{"formula": "wurtzite GaN", "sg": "P63mc", "case": "In on Ga's site next to Mn on Ga's site, charge -1, spin 5/2, about Cs symmetry, nucleus: Ga with 4 N at 1.90 to 1.97 Å, 3.17 Å from the atom with the most spin", "xc": "PBEsol on HSE06 geometries", "remark": "the isotropic part lacks core polarization", "⁶⁹Ga isotropic hyperfine coupling [MHz]": 10.8, "anisotropic part (A∥ − a_iso)/2 of the ⁶⁹Ga hyperfine interaction [MHz]": 0.67}